Calculated properties

[DFT-PBEsol] TiO2 in the rutile structure with Mg on 1 of the Ti sites and 1 O site left vacant in 8 formula units, (110) film commensurately strained to a RuO2 substrate, minimum-energy configuration among those examined, P1, ideal rutile axes ordered a ≤ b, single domain, 0 K, all strains held constant (remark: the same calculation in r2SCAN+rVV10 missed its lab check; for one orientation of the dopants; the cell is polar, so this may be a frozen ferroelectric's response; r2SCAN+rVV10 missed a lab check of how strain shifts anatase's soft mode; undoped rutile TiO2 comes out much too soft): out-of-plane induced polarization at 1 MV/cm (softer sense) = 11.44 μC/cm², volumetric energy storage density (ESD) at 1 MV/cm across the film thickness in the softer bias polarity = 6.12 J/cm³
[RPBE//rev-vdW-DF2] Hf(HN(CH3)2)(NH2)* → Hf(NH2)* + HN(CH3)2* over the Hf/N-terminated HfN (100) surface (remark: the program warned about an electronic state; no saddle, as the path falls straight to the products): energy of the highest point on the proposed path relative to the adsorbed reactant = 1.13 eV
[HSE06 on r2SCAN geometries] amorphous In-Ga-Zn oxide (In:Ga:Zn = 4:2:3), O atom (neighbours Ga at 1.79 Å (which has 4 O), Zn at 2.03 Å (4 O), In at 2.06 Å (5 O); 2.32 Å from the defect) at an O vacancy (charge +2; the missing O was bonded to 2 In, 1 Ga and 1 Zn; nearest metals Ga at 2.1 Å, In at 2.4 Å, In at 2.5 Å, Zn at 2.7 Å and In at 3.0 Å) (remark: such values missed their lab check; a learned potential made the glass): ¹⁷O QCC (C_Q) = 6.05 MHz, quadrupolar asymmetry parameter ηQ = 0.72
[DFT-HSE06] wz-Zn0.67Mg0.33O with Zr and compensating vacancies on 4.17% and 4.17% of the cation lattice sites, respectively, unstressed, disorder represented by a single Zn28Mg16Zr2O48 quasirandom cell (remark: not checked against measurements): clamped static relative permittivity perpendicular to the c axis = 7.09, εzz (static, z ∥ c) at constant strain = 10.65
[HSE06 on r2SCAN geometries] amorphous oxide with a metal composition of In:Ga:Zn = 2:2:1, H atom (of a hydroxyl; nearest O at 1.020 and 1.54 Å; its O has In at 2.16 Å (which has 5 O), In at 2.24 Å (6 O), In at 2.30 Å (6 O)) at interstitial H (charge +1; as a hydroxyl; nearest metals In at 2.3 Å, In at 2.6 Å, In at 2.7 Å, In at 2.7 Å and Ga at 3.0 Å) (remark: such values missed their lab check, which had only other elements; a learned potential made the glass; includes a lasting rearrangement of the glass): ²H C_Q = 0.153 MHz, quadrupolar asymmetry parameter ηQ = 0.07
[TASK on r2SCAN geometries] 3C-SiC (F-43m) with In on 3.12% of the C sites (1.5×10²¹ cm⁻³), periodic array of neutral dopants, at the undoped r2SCAN lattice, no spin-orbit coupling (remark: not checked against measurements): shift of the valence band maximum on doping, referenced to the host atomic cores = -0.287 eV, VBM spectral weight = 79 %, In character at the top of the valence band = 1.8 %, valence band edge spin splitting (minority minus majority) = 0.030 eV
[ωB97M-V/SMD//B3LYP-D4] F⁻-mediated splitting of Si(OH)F2-OSi(OH)3 (SiO2 model cluster) at its Si–O bond under aqueous conditions, 3 additional explicit water molecules, 1 M etchant, associative mechanism (remark: this method missed its lab check; the change with temperature is unreliable): free energy of activation ΔG_act (80 °C, max. rise from reactants or any prior minimum) = 74.0 kJ/mol, decadic logarithm of the Eyring–Polanyi rate per bond in s⁻¹ at 80 °C with etchant at 1 mol dm⁻³ = 1.9
[r2SCAN+rVV10] Pt_3 on single-layer WSe2, most stable three-dimensional or standing geometry: shortest intracluster Pt–Pt distance = 2.44 angstrom, shortest interatomic distance to Se in the surface = 2.37 angstrom, overall charge state of the cluster from Bader charge analysis = -0.17 e, net spin magnetization of the cluster by Hirshfeld partitioning = 0.0 μ_B, metal–support adhesion energy of the whole cluster, with the free cluster held in its adsorbed shape (positive if bound) = 2.97 eV
[HISS] carbon interstitial (C_i) in the vicinity of the SiO2–4H-SiC(11-20) interface, 0.8 Å into the amorphous SiO2 from interface 1, bonded to 1 C + 1 O at charge +2, bonded to 1 C + 1 O + 1 Si at charge 0 (remark: one site in one model; the same calculation in HSE06 missed its lab check): ε(+2/0) − E_VBM, 4H-SiC = 1.57 eV
[B2GP-PLYP-D3(BJ)//ωB97X-D3(BJ)] the gas-phase dissociative ionization e⁻ + IrCl → Ir⁺ + Cl + 2 e⁻ (remark: not checked against measurements; a ground state's spin is unsure): thermochemical onset at 0 K = 12.27 eV
[B2GP-PLYP-D3(BJ)//ωB97X-D3(BJ)] gaseous Fe(OAc)2⁺, sextet, cation of: bis(acetato)iron: electronic energy of the S = 3/2 state relative to the S = 5/2 state = 0.29 eV
[ωB97M-V without VV10//ωB97X-D3(BJ)] gaseous SiMeI3, name: triiodo(methyl)silane (remark: not checked against measurements): mean static electronic polarizability ⟨α⟩ = 21.2 Å³
[DFT-r2SCAN] interstitial molecular O2 in amorphous In-Ga-Zn-O with In:Ga:Zn of 2:1:3, located by a void, where at net charge 0 it sits as triplet molecular O2, one end forming a 2.63 Å In–O bond and the other O free of metal bonds (remark: a learned potential made the glass; not checked against measurements, and a related check on crystals missed; one site in one model): effective U parameter (correlation energy) = 0.09 eV
[r2SCAN-D4//ωB97X-D3(BJ)] the gas-phase dissociation MeNHNH2 → N2H3 + CH3, parent molecule: methylhydrazine (remark: not checked against measurements): D_0 = 2.39 eV
[DFT-r2SCAN] InGaZnO4 (R3m) with Sn on 25% of the In sites (3.1×10²¹ cm⁻³), crystal with Ga and Zn in separate layers, periodic array of neutral dopants, at the undoped r2SCAN lattice, no spin-orbit coupling (remark: the same calculation in HSE06 missed its lab check): rigid-band blue shift of the absorption edge of the undoped host at the same electron density = 1.984 eV, electron optical mass (pristine host, rigid-band model, same carrier concentration) = 0.659 m₀, unscreened free-carrier plasma energy from rigid filling of the undoped host's conduction bands to the same electron concentration = 2.53 eV
[HISS] substitutional nitrogen impurity (N_O) in an amorphous oxide of In and Zn in the atomic ratio 1:3, oxygen position formerly bound to three indium atoms at 2.08, 2.11 and 2.35 Å and one zinc atom at 2.15 Å (remark: a learned potential made the glass; not checked against measurements, and a related check on crystals missed; one site in one model): V_O filling energy per ½N2 (charge 0 vacant, -1 occupied, εF at the CBM, negative if energy is released) = 0.78 eV, V_O filling energy per ½N2 (charge +2 vacant, -1 occupied, εF at the CBM, negative if energy is released) = 0.69 eV